Simulation summary

[r2SCAN] Y3MnAl3SiGe in P-6, #174 (remark: doubtful): shear modulus (Hill average) = 69.67 GPa, Young's modulus (Hill average) = 165.2 GPa, highest zone-centre vibration of the computed cell = 305.2 cm⁻¹, orbital moment of the most magnetic element = 0.006 μB, energy of mixing from Y3MnAl3Si2 and Y3MnAl3Ge2 in the P-62m structure = 0.069 meV/atom, Poisson's ratio (Hill average) = 0.185
[EAM (force field)] CoNi2CuPt in C2, #5: shear modulus (Hill average) = 65.47 GPa, Young's modulus (Hill average) = 176.1 GPa, highest zone-centre vibration of the computed cell = 294.9 cm⁻¹, energy of mixing from CoNi2Cu2 and CoNi2Pt2 in the Imm2 structure = -31.22 meV/atom, Poisson's ratio (Hill average) = 0.345, longitudinal speed of sound in a polycrystal = 4.691 km/s
[HSE06] KZrO3 in C2/m, #12: shear modulus (Hill average) = 45.35 GPa, Young's modulus (Hill average) = 119.3 GPa, Poisson's ratio (Hill average) = 0.316, longitudinal speed of sound in a polycrystal = 6.409 km/s, transverse speed of sound in a polycrystal = 3.327 km/s, elastic Debye temperature = 455.1 K
[MACE-MPA-0 (machine-learned potential)] Zr5RuFe4 in P4/mmm: shear modulus (Hill average) = 56.86 GPa, Young's modulus (Hill average) = 150.1 GPa, elastic constant C11 = 262.6 GPa, elastic constant C12 = 77.06 GPa, elastic constant C13 = 78.97 GPa, elastic constant C33 = 254.7 GPa
[SevenNet-0 (machine-learned potential)] LiCu2AgZrSe4 in P-42m: shear modulus (Hill average) = 6.21 GPa, Young's modulus (Hill average) = 17.69 GPa, highest zone-centre vibration of the computed cell = 274.2 cm⁻¹, Poisson's ratio (Hill average) = 0.424
[MACE-MPA-0 (machine-learned potential)] Sr6TeS4Se in C2/m, #12: shear modulus (Hill average) = 27.94 GPa, Young's modulus (Hill average) = 68.53 GPa, highest zone-centre vibration of the computed cell = 200.8 cm⁻¹, energy of mixing from Sr6S5Se and Sr6Te5Se in the C2/m structure = 26.28 meV/atom, Poisson's ratio (Hill average) = 0.226, longitudinal speed of sound in a polycrystal = 4.467 km/s
[PET-OMAD-S+D3(BJ) (machine-learned potential)] Cs2SrCdAs2 in P-4m2, #115: shear modulus (Hill average) = 12.69 GPa, Young's modulus (Hill average) = 32.89 GPa, elastic constant C11 = 45.11 GPa, elastic constant C12 = 20.29 GPa, elastic constant C13 = 17.34 GPa, elastic constant C33 = 42.35 GPa
[PET-OMat-S (machine-learned potential)] SnGe5Se3Te2S in Cm: shear modulus (Hill average) = 17.64 GPa, Young's modulus (Hill average) = 44.33 GPa, highest zone-centre vibration of the computed cell = 232.6 cm⁻¹, energy of mixing from SnGe5Se3Te3 and SnGe5Se3S3 in the Cm structure = 5.600 meV/atom, Poisson's ratio (Hill average) = 0.257, longitudinal speed of sound in a polycrystal = 3.170 km/s
[HSE06] ordered BaAs1.5P1.5 in Cm, #8: shear modulus (Hill average) = 23.19 GPa, Young's modulus (Hill average) = 58.62 GPa, energy of mixing from BaP3 and BaAs3 in the C2/m structure = 37.33 meV/atom, Poisson's ratio (Hill average) = 0.264, longitudinal speed of sound in a polycrystal = 3.945 km/s, transverse speed of sound in a polycrystal = 2.234 km/s
[MACE-MPA-0 (machine-learned potential)] CdGePAs in I2_12_12_1, #24: shear modulus (Hill average) = 20.73 GPa, Young's modulus (Hill average) = 55.73 GPa, Poisson's ratio (Hill average) = 0.344, longitudinal speed of sound in a polycrystal = 4.213 km/s, transverse speed of sound in a polycrystal = 2.055 km/s, elastic Debye temperature = 236.3 K
[SevenNet-0 (machine-learned potential)] MnPt4Co3Ni in Imm2: shear modulus (Hill average) = 53.23 GPa, Young's modulus (Hill average) = 146.4 GPa, highest zone-centre vibration of the computed cell = 228.4 cm⁻¹, energy of mixing from MnPt4Ni4 and MnPt4Co4 in the I4/mmm structure = 1.819 meV/atom, Poisson's ratio (Hill average) = 0.375, longitudinal speed of sound in a polycrystal = 4.255 km/s
[SevenNet-l3i5 (machine-learned potential)] MoRh4 in I4/m, #87: shear modulus (Hill average) = 82.38 GPa, Young's modulus (Hill average) = 223.1 GPa, elastic constant C11 = 348.9 GPa, elastic constant C12 = 189.5 GPa, elastic constant C13 = 226.9 GPa, elastic constant C33 = 310.6 GPa
[MEAM (force field)] Pt3Ni4 in Immm: shear modulus (Hill average) = 82.68 GPa, Young's modulus (Hill average) = 220.9 GPa, Poisson's ratio (Hill average) = 0.336, longitudinal speed of sound in a polycrystal = 4.673 km/s, transverse speed of sound in a polycrystal = 2.323 km/s, elastic Debye temperature = 332.7 K
[PET-OMat-S+D3(BJ) (machine-learned potential)] Au2N4TeSe in P1 (remark: doubtful: it relaxed to a cell whose proportions differ from the given one's by over 8%): shear modulus (Hill average) = 4.41 GPa, Young's modulus (Hill average) = 11.29 GPa, highest zone-centre vibration of the computed cell = 2416 cm⁻¹, energy of mixing from AuN2Te and AuN2Se in the P-1 structure = 1.407 meV/atom, Poisson's ratio (Hill average) = 0.280
[PET-OMat-S (machine-learned potential)] FeCo3Rh4As8 in Cm: shear modulus (Hill average) = 61.88 GPa, Young's modulus (Hill average) = 163.0 GPa, highest zone-centre vibration of the computed cell = 287.2 cm⁻¹, energy of mixing from CoRhAs2 and FeRhAs2 in the Pmn21 structure = -2.655 meV/atom, Poisson's ratio (Hill average) = 0.317, longitudinal speed of sound in a polycrystal = 5.149 km/s
[PET-OMat-S (machine-learned potential)] SnGeSi7C3 in Cm, #8: shear modulus (Hill average) = 59.56 GPa, Young's modulus (Hill average) = 150.2 GPa, highest zone-centre vibration of the computed cell = 737.7 cm⁻¹, energy of mixing from Ge2Si7C3 and Sn2Si7C3 in the Cm structure = 37.86 meV/atom, Poisson's ratio (Hill average) = 0.261, Vickers hardness (empirical estimate) = 8.994 GPa